{"compound": "cubic KMgF3(110)/cubic SiGe(110), fit 2", "method": "r2SCAN+rVV10", "W_sep [J/m2]": 0.672, "minimum atom–atom distance between film and substrate [Å]": 1.67, "potential step due to the interface dipole [eV]": -1.66}
{"compound": "zinc-blende BeTe(110)/monoclinic Ga2O3(100)", "method": "r2SCAN+rVV10", "W_sep [J/m2]": 0.478, "minimum atom–atom distance between film and substrate [Å]": 1.59, "potential step due to the interface dipole [eV]": 0.934}
{"compound": "orthorhombic SiS2(010)/tetragonal Cu2WS4(001)", "method": "r2SCAN+rVV10", "W_sep [J/m2]": 0.281, "minimum atom–atom distance between film and substrate [Å]": 3.65, "potential step due to the interface dipole [eV]": 0.00378}
{"compound": "P63/mmc Mg(0001) on I41md NbP(103)", "method": "r2SCAN+rVV10", "W_sep [J/m2]": 1.72, "minimum atom–atom distance between film and substrate [Å]": 2.45, "contact potential difference [eV]": -1.15}
{"compound": "fcc Au(111)/tetragonal TaP(101)", "method": "r2SCAN+rVV10", "W_sep [J/m2]": 2.54, "minimum atom–atom distance between film and substrate [Å]": 2.35, "contact potential difference [eV]": 0.558}
{"compound": "trigonal Li2ZrF6(10-10)/rhombohedral Ga2O3(10-11)", "method": "r2SCAN+rVV10", "W_sep [J/m2]": 0.920, "minimum atom–atom distance between film and substrate [Å]": 1.84, "potential step due to the interface dipole [eV]": -1.06}
{"compound": "orthorhombic BaPd(010)/orthorhombic Cu3Sn(100)", "method": "r2SCAN+rVV10", "W_sep [J/m2]": 1.30, "minimum atom–atom distance between film and substrate [Å]": 2.76, "contact potential difference [eV]": -2.62}
{"compound": "F-43m AlP(110) on C2/c NdNbO4(010)", "method": "r2SCAN+rVV10", "W_sep [J/m2]": 0.971, "minimum atom–atom distance between film and substrate [Å]": 1.83, "potential step due to the interface dipole [eV]": 1.50}
{"compound": "bcc K(110)/cubic TiN(100)", "method": "r2SCAN+rVV10", "W_sep [J/m2]": 0.425, "minimum atom–atom distance between film and substrate [Å]": 2.96, "contact potential difference [eV]": -0.426}
{"compound": "cubic AlP(110)/α-Mg3Sb2(0001)", "method": "r2SCAN+rVV10", "W_sep [J/m2]": 1.03, "minimum atom–atom distance between film and substrate [Å]": 2.47, "potential step due to the interface dipole [eV]": 1.51}
{"compound": "hexagonal NbN(10-12)/cubic Cu3Au(100)", "method": "r2SCAN+rVV10", "W_sep [J/m2]": 3.60, "minimum atom–atom distance between film and substrate [Å]": 2.55, "contact potential difference [eV]": -0.530}
{"compound": "hexagonal Ti(10-10)/rock-salt LiI(100)", "method": "r2SCAN+rVV10", "remark": "this method failed a lab check: work of separation", "W_sep [J/m2]": 0.929}
{"compound": "rhombohedral KTbS2(10-14)/monoclinic Ga2O3(100)", "method": "r2SCAN+rVV10", "W_sep [J/m2]": 0.466, "minimum atom–atom distance between film and substrate [Å]": 2.48, "potential step due to the interface dipole [eV]": -0.454}
{"compound": "Fm-3m Yb(100) on Fm-3m CaS(100)", "method": "r2SCAN+rVV10", "remark": "this method failed a lab check: work of separation", "W_sep [J/m2]": 0.678}
{"compound": "AlS in bilayer form", "method": "r2SCAN+rVV10", "remark": "this method failed a lab check: work of separation", "work of separation W_sep [J/m2]": 0.228}
{"compound": "P42/mnm TiO2(100) on I41/amd ZrSiO4(110), fit 2", "method": "r2SCAN+rVV10", "W_sep [J/m2]": 1.96, "minimum atom–atom distance between film and substrate [Å]": 1.94, "potential step due to the interface dipole [eV]": -0.118}